First-principles data

r2SCAN meta-GGA run on Mo3B2 (space group P4/mbm, no. 127) finished: incompressibility = 315 GPa